Relaxed structures from a DFT study of interstitial O near the interface of amorphous HfO2 on amorphous InGaZnO4

They can include metastable forms and reference structures, such as a clean host or a free molecule. Learned potentials proposed many of the starting structures, and made any amorphous part.

A periodic cell (Ga40Hf80In40O321Zn40, charge -1, net moment 1 μB), relaxed in HSE06:
521
Lattice="11 11 0 -11 11 0 0 0 26.3517" pbc="T T T"
O -3.064 12.079 0.033
O -4.931 8.427 0.078
O 6.068 8.422 0.126
O 7.922 12.097 0.061
In 1.726 9.339 0.227
In -9.285 9.334 0.255
O 4.35 5.75 0.439
O 4.35 16.752 0.436
O -5.805 11.11 0.48
O 5.218 11.085 0.482
Ga 0.847 4.335 0.717
O -7.568 8.298 0.67
O 3.436 8.301 0.669
Ga 0.85 15.336 0.717
In -1.4 2.108 0.948
O -0.606 5.625 0.862
In -1.388 13.095 0.928
O -0.616 16.607 0.872
Zn -5.774 13.047 1.022
Zn 5.255 13.027 1.012
O 0.196 7.992 1.107
O 0.181 18.979 1.136
O -3.316 9.79 1.485
O 7.688 9.811 1.521
Zn 6.967 7.449 1.582
Zn -4.015 7.501 1.568
O -3.808 5.426 1.674
O -3.807 16.396 1.683
In -6.16 9.574 1.8
In 4.865 9.565 1.823
In -1.284 9.547 1.871
O -10.266 10.301 1.87
O 0.765 10.297 1.855
In -9.113 12.039 1.93
In 1.908 12.03 1.926
In -1.296 20.519 1.901
O 0.74 2.827 1.98
O 1.835 5.361 1.977
Zn -3.72 11.604 2.021
O 0.759 13.823 1.977
O 1.84 16.367 1.973
Zn 7.291 11.602 2.1
Ga -1.995 5.521 2.201
In 3.631 6.611 2.212
O 3.663 13.132 2.203
O -7.359 13.155 2.212
Ga -1.994 16.491 2.217
In 3.644 17.605 2.233
O -2.213 7.455 2.3
O -2.233 18.435 2.322
Ga 0.646 6.772 2.439
O -4.374 13.412 2.385
O 6.631 13.41 2.376
Ga 0.65 17.761 2.463
O -1.751 3.685 2.618
O -1.751 14.646 2.637
O -1.719 11.832 2.651
O 9.259 11.902 2.728
O 5.358 7.74 2.781
O -5.628 7.76 2.758
O -7.793 10.444 2.824
O 3.23 10.434 2.829
Zn 2.961 3.79 2.901
Zn 2.956 14.772 2.858
Zn 6.235 15.201 2.916
Zn -4.782 15.207 2.952
O 1.985 7.818 3.102
O 1.974 18.835 3.102
O -5.134 10.841 3.349
O 5.883 10.832 3.421
O 4.521 15.843 3.425
O 4.513 4.891 3.47
O -0.531 5.937 3.618
Ga -9.368 9.625 3.575
Ga 1.655 9.608 3.571
O -0.537 16.91 3.621
Zn -6.747 11.926 3.709
Zn 4.263 11.922 3.717
In 0.102 3.856 3.792
In 0.111 14.833 3.8
O -0.672 9.275 3.919
Zn -2.83 13.434 3.864
Zn 8.215 13.455 3.869
O -0.719 20.286 3.957
O -9.775 11.605 4.11
O 1.245 11.6 4.1
O -3.329 5.983 4.53
In -1.869 7.585 4.513
O -3.35 16.951 4.538
In -1.903 18.569 4.522
O 1.989 4.022 4.572
In -0.783 11.349 4.595
O 2.007 14.989 4.551
In -5.188 7.193 4.73
In 5.786 7.158 4.747
In 10.214 11.355 4.662
Ga -4.13 10.376 4.786
O 3.697 17.793 4.826
O 3.678 6.827 4.943
O -3.688 8.65 4.939
Ga 6.854 10.354 4.884
O 7.275 8.615 4.993
O -4.218 14.262 5.039
O 6.808 14.255 5.025
O -0.825 2.662 5.189
O -2.805 11.657 5.215
O -0.797 13.605 5.181
O 8.207 11.613 5.304
O -8.965 9.404 5.415
O 2.098 9.425 5.418
O -7.246 12.72 5.379
O 3.779 12.681 5.412
In 3.667 15.8 5.498
In 3.627 4.827 5.554
Ga -3.734 4.802 5.885
Ga -3.747 15.795 5.921
Ga 2.987 18.96 6.012
Ga 3.008 8.006 6.134
In 2.049 11.597 6.092
In -8.97 11.651 6.108
Zn -5.55 13.136 6.057
Zn 5.499 13.091 6.069
O -5.03 11.075 6.239
O -5.365 5.598 6.264
O -5.367 16.606 6.311
O 5.986 11.043 6.355
O -1.099 7.489 6.471
O -0.007 10.704 6.477
O -1.108 18.45 6.453
O -6.242 8.411 6.596
O 0.006 21.791 6.572
O 4.746 8.447 6.742
Zn 0.369 19.754 6.741
Zn 0.389 8.758 6.766
Ga -0.327 3.041 6.941
Ga -0.407 13.993 6.948
Ga -3.27 11.915 7.084
Ga 7.856 11.942 7.153
O 1.836 18.289 7.232
O 0.059 4.775 7.423
O -2.678 4.867 7.394
O 1.815 7.407 7.372
Ga -6.106 10.077 7.364
O 0.051 15.71 7.358
O -2.699 15.832 7.429
O 1.135 2.059 7.508
Ga 4.883 10.116 7.492
O 3.316 15.414 7.501
O 3.311 4.53 7.571
Ga -1.259 6.077 7.594
O -7.829 10.654 7.646
O 0.986 12.884 7.6
Ga -1.261 17.026 7.564
Zn -5.468 6.937 7.698
Zn 5.534 6.939 7.748
O 3.141 10.69 7.721
O -4.538 13.174 7.721
O 6.543 13.194 7.7
O -1.721 2.145 7.825
O -1.838 13.115 7.775
O -2.513 10.519 8.012
Zn 1.749 16.512 7.978
Zn 1.736 5.582 8.098
O 8.547 10.59 8.182
In -0.606 11.334 8.4
In 10.539 11.363 8.613
O -3.832 7.223 8.668
O 7.165 7.27 8.706
O 0.564 20.261 8.704
O 0.599 9.5 8.833
In -3.187 3.433 8.926
O -5.167 10.316 8.872
In -3.276 14.39 9.01
Ga -8.687 9.932 9.146
O 5.76 10.387 9.056
Zn 2.114 2.213 9.168
In -3.452 9.141 9.222
Zn 2.008 13.218 9.171
Ga 4.193 15.495 9.202
O 4.453 17.395 9.183
Ga 4.213 4.524 9.27
O 4.493 6.421 9.288
O -0.773 6.643 9.345
In 7.584 9.167 9.277
Ga 2.371 9.967 9.269
O -0.791 17.567 9.304
Zn -5.586 12.262 9.36
Zn 5.472 12.365 9.435
O -7.039 13.706 9.589
O 3.915 13.651 9.55
O -9.522 11.403 9.769
O -7.496 8.819 9.966
O 3.627 8.88 10.033
O -4.902 15.466 10.031
O 6.067 15.473 9.961
O 2.347 16.314 10.028
Ga -0.123 19.201 10.024
O 2.37 5.365 10.128
Ga -0.118 8.303 10.059
O 2.154 11.433 10.302
O 7.095 12.996 10.302
O -0.89 11.861 10.351
O -3.994 12.861 10.363
In -4.732 6.573 10.526
O 9.951 12.01 10.53
O -1.905 14.865 10.533
Ga 3.068 18.047 10.47
O -2.048 3.971 10.614
In 6.327 6.567 10.563
Ga 3.139 7.105 10.563
O -1.752 8.993 10.561
O -1.703 19.951 10.601
O -6.659 11.357 10.746
Ga -1.397 5.678 10.81
Ga -1.402 16.604 10.755
O 1.53 2.611 11.042
O -4.594 8.716 11.018
O 1.349 13.715 10.957
O 1.373 7.891 11.071
O 6.497 8.766 11.095
Ga -6.211 9.645 11.117
Ga 4.913 9.812 11.116
O 1.33 18.8 11.08
O 5.02 11.645 11.306
In -2.631 11.691 11.339
In 8.168 11.659 11.386
Zn 0.637 11.58 11.549
Zn 0.632 0.696 11.569
Ga 1.706 4.335 11.649
O -2.867 6.425 11.608
In 3.371 12.834 11.591
Ga 1.682 15.386 11.598
O -2.823 17.378 11.609
Zn 6.671 14.383 11.685
O -6.55 6.701 11.771
In -7.418 12.928 11.771
O -0.015 5.11 11.889
O 4.547 6.757 11.884
Zn -4.401 14.148 11.896
O -0.006 16.199 11.901
O 3.512 3.986 12.191
O 3.443 14.923 12.172
In -1.269 3.191 12.455
In -2.44 8.449 12.494
In -1.087 14.263 12.486
In -2.419 19.417 12.522
O 0.206 9.923 12.557
O 0.341 20.992 12.572
O 4.254 9.429 12.818
Ga 4.481 5.282 12.937
O -6.691 9.427 12.884
O -3.044 10.49 12.912
O -5.47 12.591 12.92
O -2.884 13.198 12.862
O 7.808 13.165 12.916
Ga 4.391 16.277 12.887
Ga 1.034 19.329 12.942
Ga 1.006 8.315 12.953
O 8.057 10.482 13.026
O 6.12 15.565 13.132
O -0.188 12.541 13.161
O -4.819 15.55 13.227
O -0.296 1.603 13.255
O -0.637 7.427 13.29
O -8.46 11.993 13.301
O 2.65 12.043 13.364
O -0.618 18.501 13.374
O 1.99 6.719 13.456
Zn 5.545 8.295 13.543
O 2.013 17.727 13.466
O 1.208 3.918 13.619
O 1.12 14.904 13.624
Zn -3.266 5.805 13.694
Zn -3.235 16.786 13.705
O 7.234 7.623 13.826
Zn -5.362 8.461 13.765
O -3.72 7.659 13.856
Zn -0.813 10.75 13.912
Zn 10.22 10.724 13.911
O -1.625 4.591 13.971
O -1.608 15.639 14.004
Hf 0.225 5.696 14.103
Hf 0.245 16.748 14.143
Zn 3.263 10.334 14.16
Zn -7.777 10.353 14.162
Hf 1.377 2.113 14.482
Hf -3.762 12.05 14.513
Hf 1.379 13.103 14.488
Hf 7.368 11.978 14.642
O 1.813 8.884 14.734
O 4.257 16.583 14.717
O 4.253 5.58 14.757
O 1.846 19.875 14.755
O 5.59 13.281 15.106
O -5.422 13.342 15.192
Hf 2.961 7.18 15.271
O -2.181 10.952 15.262
Hf 3.015 18.216 15.294
O 4.698 8.252 15.362
O 8.906 10.883 15.378
Hf 5.639 15.264 15.393
O -6.25 8.275 15.5
O -10.405 11.316 15.513
O 0.56 11.316 15.518
Hf -5.34 15.314 15.462
O -3.657 5.155 15.622
O -5.001 10.868 15.721
O 6.023 10.853 15.742
O -2.693 13.412 15.679
O 8.387 13.355 15.721
O -3.66 16.263 15.719
O 1.645 5.691 15.825
O 1.658 16.728 15.826
O -0.799 5.996 15.887
O -8.18 13.608 15.875
O 2.804 13.616 15.895
O -0.006 13.783 15.931
O -0.792 17.016 15.926
O 0.044 2.797 15.952
O -7.78 10.798 16.071
O 3.263 10.768 16.074
Hf -1.827 4.266 16.176
Hf -1.835 15.285 16.184
Hf -1.16 12.167 16.498
Hf 4.476 12.271 16.55
Hf -1.055 1.148 16.555
Hf -6.527 12.25 16.573
Hf -9.702 9.771 16.716
Hf 1.271 9.757 16.698
Hf 5.836 9.058 16.815
O -3.471 7.841 16.925
O 7.504 8.048 16.956
Hf -5.015 9.131 16.973
O 2.38 7.888 17.139
O -0.221 8.26 17.113
O -0.203 19.271 17.137
O 2.404 18.883 17.173
O 5.384 15.351 17.342
Hf 0.58 6.415 17.426
O -5.619 15.38 17.398
Hf 0.593 17.427 17.437
Hf 1.742 3.356 17.496
Hf 1.714 14.329 17.526
O -0.124 4.357 17.662
O -0.706 10.601 17.748
O -0.134 15.338 17.669
O 10.437 10.613 17.809
O -2.693 4.632 17.948
O 5.092 7.448 17.95
O 5.82 12.512 18.049
O -2.7 15.621 17.976
O -5.838 7.536 18.056
Hf -2.005 8.702 18.12
O -5.138 12.539 18.054
Hf -1.961 19.767 18.143
Hf -4.242 6.128 18.157
Hf -4.254 17.128 18.172
O -1.69 1.972 18.297
O -3.465 10.108 18.28
O -1.724 12.955 18.285
O -7.535 13.301 18.283
O 3.436 13.299 18.299
O -8.833 10.284 18.398
O 2.156 10.282 18.374
O 5.046 9.978 18.512
O -6.089 10.08 18.511
O 2.093 5.162 18.552
O 7.913 10.397 18.556
O 2.087 16.14 18.56
O 1.017 2.016 18.707
O 0.973 12.958 18.714
Hf 3.524 8.525 19.022
Hf -7.486 8.551 19.032
Hf -5.781 14.254 19.179
Hf 5.204 14.255 19.159
O -2.869 18.205 19.224
Hf -1.18 3.745 19.288
O -0.417 6.175 19.325
O -2.866 7.182 19.258
Hf -1.21 14.745 19.289
O -0.414 17.18 19.319
Hf -1.161 11.418 19.626
Hf 9.674 11.403 19.649
O -5.184 5.317 19.717
O 1.667 7.782 19.702
Hf -4.718 11.28 19.687
Hf 2.563 11.845 19.717
Hf -8.446 11.861 19.701
O -5.15 16.325 19.743
O 1.661 18.794 19.72
Hf 6.303 11.285 19.75
O -1 9.119 19.894
O -1.022 20.042 19.969
O -4.165 13.547 20.208
O 6.818 13.528 20.181
Hf 1.367 5.776 20.363
O -6.442 12.305 20.388
O 4.552 12.29 20.394
Hf 1.361 16.788 20.366
O -2.375 4.743 20.522
O -2.36 15.773 20.539
O 3.012 9.936 20.611
O -8.025 9.956 20.646
O -10.483 11.201 20.642
O -1.289 2.187 20.741
O 0.389 4.059 20.736
O -6.754 7.645 20.696
O 4.252 7.618 20.666
O -2.854 11.07 20.678
O 0.594 11.19 20.657
O -1.255 13.168 20.739
O 0.387 15.066 20.728
O 4.169 14.847 20.806
O -6.84 14.857 20.807
Hf -1.75 6.62 20.936
O 8.096 11.187 20.919
Hf -1.747 17.676 20.918
Hf 0.797 9.123 21.037
Hf 0.796 20.152 21.05
O 5.988 9.935 21.44
O -4.996 9.966 21.439
O -8.728 13.021 21.402
O 2.278 13.04 21.396
Hf 4.656 5.75 21.602
Hf 4.664 16.749 21.588
O 0.145 7.057 21.742
Hf -3.492 3.569 21.756
Hf -3.493 14.611 21.766
O 0.146 18.047 21.754
Hf 0.374 2.24 21.873
O -3.05 7.834 21.862
Hf 0.391 13.289 21.886
O -3.069 18.839 21.883
O 2.529 5.943 21.979
O 2.534 16.94 21.976
O -4.498 5.243 22.287
Hf -6.812 9.246 22.263
Hf 4.193 9.239 22.258
Hf -3.085 9.791 22.311
Hf -6.876 13.351 22.332
Hf 4.126 13.356 22.331
O -4.513 16.254 22.313
Hf 7.904 9.791 22.39
O -0.901 9.583 22.528
O 2.086 8.699 22.594
O 2.08 19.701 22.616
O -0.926 20.569 22.581
O -2.073 5.615 22.852
O -6.949 11.25 22.855
O 4.038 11.242 22.854
O -4.833 13.461 22.909
O 6.163 13.45 22.903
O -2.078 16.625 22.857
O -5.902 7.416 23.102
O 5.077 7.412 23.097
O -2.263 2.88 23.217
O 4.136 4.302 23.224
O -2.247 13.894 23.199
O 4.146 15.305 23.218
Hf 1.534 6.978 23.443
Hf 1.529 17.971 23.439
O 0.6 0.827 23.463
O 0.404 3.394 23.533
O 0.609 11.848 23.452
O 0.421 14.425 23.543
Hf -3.768 6.76 23.569
Hf -3.761 17.756 23.581
O -2.478 11.154 23.933
O 8.515 11.131 24.015
O -3.732 8.817 24.058
O 7.23 8.802 24.112
Hf -1.308 4.416 24.325
Hf -0.6 10.432 24.34
O -7.75 13.124 24.31
O 3.258 13.132 24.307
Hf -1.313 15.433 24.331
Hf 10.398 10.421 24.382
O -7.029 9.291 24.509
O 3.969 9.29 24.513
Hf -3.633 12.986 24.538
O 0.084 6.036 24.567
O -4.869 11.342 24.593
O 6.128 11.345 24.593
Hf 7.35 13.001 24.566
O 0.087 17.038 24.584
O 2.947 6.37 24.7
O 2.948 17.357 24.69
O -5.121 5.873 24.896
O 5.883 5.883 24.908
O 0.626 8.649 24.873
Hf -6.867 11.259 24.884
Hf 4.135 11.259 24.877
O 0.621 19.645 24.905
Hf 1.196 2.066 25.006
Hf 1.205 13.069 25.007
Hf 3.971 4.379 25.185
O -2.514 6.427 25.237
Hf 3.98 15.375 25.18
O -2.506 17.402 25.247
Hf -6.437 7.438 25.328
Hf 4.573 7.447 25.333
O -2.814 3.672 25.509
O -2.817 14.655 25.5
Hf -0.84 7.299 25.835
O -1.689 9.271 25.84
Hf -3.711 10.03 25.757
Hf 7.282 10.049 25.797
O -5.484 14.123 25.787
O 5.532 14.11 25.771
O -0.185 0.793 25.936
O -0.301 3.328 25.936
O -0.181 11.783 25.911
O -0.297 14.323 25.936
Hf -0.842 18.291 25.856
O -1.699 20.255 25.88
O 2.223 3.711 25.995
O 2.232 14.71 26
O -8.613 11.384 26.134
O 2.396 11.393 26.125
Zn -4.201 4.811 26.245
Zn -4.209 15.785 26.248
